Calculated properties

We ran r²SCAN on interstitial H next to interstitial O in bixbyite In2O3 (Ia-3) (charge +1) (remark: such values missed their lab check, which had only other elements) and found that its initial-state ΔBE(In 3d) vs. defect-free crystal (single atom at r = 2.1 Å from defect center) is 0.70 eV, its initial-state ΔBE(In 3d) vs. defect-free crystal (single atom at r = 2.6 Å from defect center) is 0.24 eV, its initial-state ΔBE(In 3d) vs. defect-free crystal (single atom at r = 2.8 Å from defect center) is 0.61 eV, its initial-state ΔBE(In 3d) vs. defect-free crystal (single atom at r = 3.4 Å from defect center) is 0.40 eV, its initial-state ΔBE(In 3d) vs. defect-free crystal (single atom at r = 3.5 Å from defect center) is 0.42 eV and its initial-state ΔBE(In 3d) vs. defect-free crystal (single atom at r = 3.9 Å from defect center) is 0.57 eV.
When an As monovacancy (VAs) in CuAu-type In0.5Ga0.5As (alternating In and Ga (001) planes (real alloy largely random), charge state +1) is calculated with r²SCAN (remark: such values missed their lab check, which had only other elements; one k-point can split like atoms by about 0.3 eV), the initial-state chemical shift of the In 3d binding energy with respect to the defect-free host, averaged over 2 atoms located 2.1 Å from the center of the defect is 0.52 eV and the initial-state chemical shift of the Ga 2p binding energy with respect to the defect-free host, averaged over 2 atoms located 3.0 Å from the center of the defect is 0.70 eV.
We ran r²SCAN on a Li–W defect pair (LiZn–WIn) in monoclinic InGaZnO4 (No. 10) (row-ordered Ga/Zn, charge state +2, at the In site coordinated by 6 O (2.15–2.21 Å)) (remark: such values missed their lab check, which had only other elements) and found that its initial-state ΔBE(In 3d) vs. defect-free crystal (single atom at r = 3.1 Å from defect center) is 1.05 eV, its initial-state ΔBE(Zn 2p) vs. defect-free crystal (single atom at r = 3.7 Å from defect center) is 0.43 eV, its initial-state ΔBE(In 3d) vs. defect-free crystal (single atom at r = 3.8 Å from defect center) is 0.86 eV, its initial-state ΔBE(Zn 2p) vs. defect-free crystal (single atom at r = 4.1 Å from defect center) is 0.33 eV, its initial-state ΔBE(Ga 2p) vs. defect-free crystal (single atom at r = 4.6 Å from defect center) is 0.19 eV and its initial-state ΔBE(Ga 2p) vs. defect-free crystal (single atom at r = 4.9 Å from defect center) is 0.50 eV.